DFT results

When tetrakis(dimethylamido)hafnium adsorbed on a full inhibitor layer of trichloro(propyl)silane (bound by Si(nPr)Cl3 → SiC3H7Cl2* + Cl*; 2.0 per nm²) on bare Cu(111) (1.48 nm² cell, gas at 10 Pa) is calculated with transition-state theory on rev-vdW-DF2//r2SCAN+rVV10 (remark: not checked against measurements; with estimated vibrations), the log10(equilibrium coverage) of the molecularly adsorbed species at 250 °C, as a fraction of sites and with reactions neglected is -9.9.
We ran transition-state theory on rev-vdW-DF2//r2SCAN+rVV10 on MoOF4 adsorbed on a full inhibitor layer of (dimethylamino)trimethylsilane (bound by SiMe3(NMe2) + H* → SiC3H9* + C2H7N; 2.8 per nm²) on amorphous SiO2 with 4.1 OH per 100 Å² of surface (surface cell area 1.45 nm², p = 10 Pa) (remark: not checked against measurements; one patch of a glass that a learned potential made; the slab has a lower form; with estimated vibrations) and found that its log10(equilibrium coverage) of the molecularly adsorbed species at 400 °C, as a fraction of sites and with reactions neglected is -9.9.
When MoO2Cl2 adsorbed on a full inhibitor layer of aniline (bound by aniline + OH* → C6H6N* + H2O; 3.9 per nm²) on amorphous Ta2O5 with 4.7 OH per nm² (1.27 nm² cell, gas at 10 Pa) is calculated with transition-state theory on r2SCAN+rVV10 (remark: not checked against measurements; one patch of a glass that a learned potential made; the slab has a lower form; with estimated vibrations), the log10(equilibrium coverage) of the molecularly adsorbed species at 400 °C, as a fraction of sites and with reactions neglected is -9.3.
When MoCl5 adsorbed on a full inhibitor layer of iodoethane (bound by EtI + H* → C2H5* + HI; 4.5 per nm²), less one molecule per cell, on amorphous Al2O3 with 7.2 OH per 100 Å² of surface (surface cell area 1.11 nm², p = 10 Pa) is calculated with transition-state theory on r2SCAN+rVV10 (remark: not checked against measurements; a better pose may have been missed; one patch of a glass that a learned potential made; the slab has a lower form; with estimated vibrations), the log10(equilibrium coverage) of the molecularly adsorbed species at 400 °C, as a fraction of sites and with reactions neglected is -8.1.
We ran transition-state theory on optB88-vdW//r2SCAN+rVV10 on (2,4-dimethylpentadienyl)(ethylcyclopentadienyl)ruthenium adsorbed on a full inhibitor layer of ethanol (bound by EtOH → C2H5O* + ½ H2; 6.7 per nm²), less one molecule per cell, on TiN (100), bare (surface cell area 1.78 nm², p = 10 Pa) (remark: not checked against measurements; with estimated vibrations) and found that its log10(equilibrium coverage) of the molecularly adsorbed species at 250 °C, as a fraction of sites and with reactions neglected is -7.1.
We ran transition-state theory on optB88-vdW//r2SCAN+rVV10 on MoCl5 adsorbed on a full inhibitor layer of bis(dimethylamino)dimethylsilane (bound by SiMe2(NMe2)2 → SiC4H12N* + C2H6N*; 1.3 per nm²), less one molecule per cell, on clean W(110) (surface cell area 1.48 nm², p = 10 Pa) (remark: not checked against measurements; with estimated vibrations) and found that its log10(equilibrium coverage) of the molecularly adsorbed species at 400 °C, as a fraction of sites and with reactions neglected is 0.0.
When tricarbonyl(trimethylenemethane)ruthenium adsorbed on a full inhibitor layer of pivalic acid (bound by tBuCOOH + NH2* → C5H9O2* + NH3; 3.4 per nm²), less one molecule per cell, on amorphous Si3N4 with 4.3 NH2 and 4.3 NH per nm² (1.16 nm² cell, gas at 10 Pa) is calculated with transition-state theory on rev-vdW-DF2//r2SCAN+rVV10 (remark: not checked against measurements; one patch of a glass that a learned potential made; the slab has a lower form; with estimated vibrations), the log10(equilibrium coverage) of the molecularly adsorbed species at 250 °C, as a fraction of sites and with reactions neglected is -8.4.
We ran transition-state theory on r2SCAN+rVV10 on tris(dimethylamino)silane adsorbed on a full inhibitor layer of aniline (bound by aniline → C6H6N* + ½ H2; 1.9 per nm²) on clean Ru(0001) (surface cell area 1.57 nm², p = 10 Pa) (remark: not checked against measurements; with estimated vibrations) and found that its log10(equilibrium coverage) of the molecularly adsorbed species at 250 °C, as a fraction of sites and with reactions neglected is -5.7.
We ran transition-state theory on rev-vdW-DF2//r2SCAN+rVV10 on Mo(C6H6)2 adsorbed on H-passivated Si(100)-2×1 with each dimer atom bonded to one H (surface cell area 1.18 nm², p = 10 Pa) (remark: not checked against measurements; a structure isn't fully relaxed) and found that its log10(equilibrium coverage) of the molecularly adsorbed species at 250 °C, as a fraction of sites and with reactions neglected is -7.7.
We ran transition-state theory on HSE06-D3(BJ)//r2SCAN+rVV10 on GeH4 adsorbed on amorphous HfO2 with 6.7 OH per 100 Å² of surface (surface cell area 1.19 nm², p = 10 Pa) (remark: not checked against measurements; one patch of a glass that a learned potential made) and found that its log10(equilibrium coverage) of the molecularly adsorbed species at 250 °C, as a fraction of sites and with reactions neglected is -5.5.
We ran transition-state theory on optB88-vdW//r2SCAN+rVV10 on MoCl5 adsorbed on a full inhibitor layer of trichloro(propyl)silane (bound by Si(nPr)Cl3 → SiC3H7* + 3 Cl*; 2.0 per nm²), less one molecule per cell, on bare Mo(110) (1.54 nm² cell, gas at 10 Pa) (remark: not checked against measurements; the inhibitors move aside, over an unknown barrier; the reference layer relaxed to a lower form; with estimated vibrations) and found that its log10(equilibrium coverage) of the molecularly adsorbed species at 400 °C, as a fraction of sites and with reactions neglected is 0.0.
When H2O adsorbed on a full inhibitor layer of butanethiol (bound by BuSH + OH* → C4H9S* + H2O; 2.7 per nm²) on amorphous TiO2 with 4.1 OH per 100 Å² of surface (surface cell area 1.46 nm², p = 10 Pa) is calculated with transition-state theory on optB88-vdW//r2SCAN+rVV10 (remark: r2SCAN+rVV10 missed its lab check on layers' densities and losses; one patch of a glass that a learned potential made), the log10(equilibrium coverage) of the molecularly adsorbed species at 250 °C, as a fraction of sites and with reactions neglected is -4.8.